tetragonal CsNa2Pb2Br7 (space group I4/mmm) was studied in r2SCAN+rVV10 shifted to the HSE06 gap, where its static index of refraction (electronic only) equals 2.06, its electronic contribution to the dielectric constant equals 4.23, its real part of the complex refractive index at 589 nm equals 2.21, its long-wavelength birefringence equals 0.069, its birefringence (λ = 589 nm) equals 0.145 and its direct absorption onset at α = 1 μm⁻¹ equals 2.61 eV. SnTaV2O8 (space group Cmmm) was studied in r2SCAN+U, where its NN V–O separation equals 1.96 Å, its NN Ta–O separation equals 1.98 Å and its NN Sn–O separation equals 2.03 Å. Within r2SCAN+rVV10, 1T-molybdenum(IV) sulfide (space group P-3m1) is found to have a N(EF) of 0.36 per eV per atom. The 119Sn Mössbauer spectrum of Ba2Zn3Al4Sn (space group P-4m2) was studied in r²SCAN, where its δ(Sn) relative to CaSnO3 or SnO2 equals 1.94 mm/s, its Sn quadrupole splitting equals 1.01 mm/s, its principal component of the electric field gradient at the tin site equals -12.2 ×10²¹ V/m² and its tin electric field gradient (EFG) asymmetry parameter equals 0.00. Within r²SCAN, Y2FeAuC (space group P4/mmm) is found to have an E_f of -0.57 eV per atom. orthorhombic Sr2RhAg (space group Amm2) was studied in r²SCAN, where its interband ε2 at 3 eV equals 9.7 and its interband ε2 at 5 eV equals 2.2. triclinic NdFeGe2 (space group P-1) was studied in r²SCAN, where its NN Fe–Ge separation equals 2.36 Å and its NN Nd–Fe separation equals 3.13 Å. Within r²SCAN, cubic U4Os7Ge6 (space group Im-3m) is found to have an E_f of -0.43 eV per atom. Within r²SCAN, tetragonal Ta3Nb4W (space group P4/mmm) is found to have a CIE 1976 lightness of 76, a CIE 1976 a* coordinate of 0.00, a b* value of -1 and a chroma in the CIE L*a*b* colour space of 1. Ba8PdGa2 (space group C2/m) was studied in r2SCAN+rVV10, where its calculated VBM–CBM gap equals 0.00 eV. tetragonal TiCuP2 (space group P4/nmm) was studied in r²SCAN, where its reflectance at a wavelength of 450 nm equals 50 %, its reflectance at a wavelength of 550 nm equals 55 %, its reflectance at a wavelength of 633 nm equals 55 % and its reflectance at a wavelength of 650 nm equals 55 %. Within r²SCAN, SrPtSn (space group Pnma) is found to have a CIE 1976 lightness of 71, a CIE 1976 a* coordinate of 9, a b* value of 1 and a chroma in the CIE L*a*b* colour space of 9.